r2SCAN meta-GGA run on TaW(010) surface (#65), 9.3-Å-thick slab finished: near-Fermi-level density of states (DOS, window half-width ≈ 0.2 eV) = 0.739 states/eV per atom
DFT (PBE) run on FeCoB(110) surface (#69), 3.6-Å-thick slab finished: near-Fermi-level density of states (DOS, window half-width ≈ 0.2 eV) = 0.774 states/eV per atom, spin polarization P close to the Fermi level = -46.59 %, maximum spin magnetic moment on a single atom = 2.684 Bohr magnetons
DFT (PBEsol) run on ScCd3(0001) surface (#194), 12.0-Å-thick slab finished: near-Fermi-level density of states (DOS, window half-width ≈ 0.2 eV) = 0.544 states/eV per atom
DFT (PBE) run on Ta2NbC2Si(110) surface (#107), 8.7-Å-thick slab finished: near-Fermi-level density of states (DOS, window half-width ≈ 0.2 eV) = 0.377 states/eV per atom
RPBE run on SnGe3 (R3m) finished: near-Fermi-level density of states (DOS, window half-width ≈ 0.2 eV) = 0.052 states/eV per atom
DFT-LDA run on PtSeTe(11-20) surface (#156), 5.9-Å-thick slab (remark: doubtful) finished: near-Fermi-level density of states (DOS, window half-width ≈ 0.2 eV) = 0.393 states/eV per atom
PBE+D3 run on CdAl(10-10) surface (#166), 6.0-Å-thick slab (remark: doubtful) finished: near-Fermi-level density of states (DOS, window half-width ≈ 0.2 eV) = 0.497 states/eV per atom
DFT-LDA run on Li3Ga2 (#166) finished: near-Fermi-level density of states (DOS, window half-width ≈ 0.2 eV) = 0.192 states/eV per atom
DFT (PBEsol) run on NiO (#225) (remark: not the ground state; doubtful) finished: near-Fermi-level density of states (DOS, window half-width ≈ 0.2 eV) = 0.842 states/eV per atom, average band velocity magnitude at EF = 3.606 10⁵ m/s
DFT (PBE) run on ZrTiGeSi3(100) surface (#5), 10.9-Å-thick slab finished: near-Fermi-level density of states (DOS, window half-width ≈ 0.2 eV) = 0.504 states/eV per atom
DFT (PBEsol) run on WMoGeSi3 (#99) finished: near-Fermi-level density of states (DOS, window half-width ≈ 0.2 eV) = 0.124 states/eV per atom
r2SCAN meta-GGA run on RuRhAgAl(110) surface (#216), 6.6-Å-thick slab finished: near-Fermi-level density of states (DOS, window half-width ≈ 0.2 eV) = 1.129 states/eV per atom